{"compound": "Al2Pb", "space_group": "P-3m1, #164", "method": "PET-MAD-S 1.6 (machine-learned potential)", "c11 [GPa]": 65.12, "c12 [GPa]": 44.65, "c13 [GPa]": 42.68, "c33 [GPa]": 77.08, "c44 [GPa]": 0.84}